formula & functional & d_TS(Ti-C), breaking bond [Å] & abs(ν_imag) at the TS, rigid slab [cm^-1] & Q_ads^TS (Bader, net) [e] & ΔE_ZPE‡ for the forward reaction [eV] \\
\hline
the reaction Ti(cyclo[CCHCHCHCHCH])(C6H6)* → Ti(C6H6)* + cyclo[CCHCHCHCHCH]* on Al-terminated Al3Ti(110) & rev-vdW-DF2 & 3.03 & 75 & -0.34 & 0.00 \\